formula & space group & functional & formation energy from the elements [eV atom⁻¹] \\
\hline
hexagonal Ba3MgSb2O9 & P6_3/mmc, no. 194 & PBE0 & -2.36 \\